Computed values

Within hybrid DFT (HSE06), RuSrH$_{3}$ (Pm-3m) is found to have a computed band gap E$_{g}$ of 0.00 eV.

Within DFT (r2SCAN), MnYPO (R-3m) is found to have a computed band gap E$_{g}$ of 0.87 eV.

PdSiBr$_{7}$ (P-1) was studied in hybrid DFT (HSE06), where its computed band gap E$_{g}$ equals 0.96 eV.

BiYTe$_{3}$ (R3m) (start: r²SCAN) was studied in GW (G0W0@r2SCAN), where its computed band gap E$_{g}$ equals 1.51 eV.

Within hybrid DFT (HSE06), Bi$_{2}$GdI$_{4}$Br (P2$_{1}$/m) is found to have a computed band gap E$_{g}$ of 1.78 eV.

Ho$_{2}$SrO$_{4}$ (Pnma) was studied in hybrid DFT (HSE06) (remark: 4f levels left out), where its computed band gap E$_{g}$ equals 5.30 eV.

Within DFT (r2SCAN), NaFe2OsO6 (R3) is found to have a computed band gap E$_{g}$ of 0.94 eV.

Al$_{4}$BaS$_{7}$ (Fmm2) was studied in r2SCANh, where its computed band gap E$_{g}$ equals 3.69 eV.

Within r2SCAN+U, Fe$_{2}$LaSi$_{2}$O$_{8}$ (P1) is found to have a computed band gap E$_{g}$ of 1.07 eV.

Within hybrid DFT (HSE06), TlIO$_{4}$ (I4$_{1}$/a) is found to have a computed band gap E$_{g}$ of 3.18 eV.

Within hybrid DFT (HSE06), HgPtCs$_{2}$ (Fm-3m) is found to have a computed band gap E$_{g}$ of 0.79 eV.

Within PBE0, CuFe$_{2}$Sn$_{2}$O$_{10}$H$_{4}$ (P2$_{1}$/c) is found to have a computed band gap E$_{g}$ of 4.32 eV.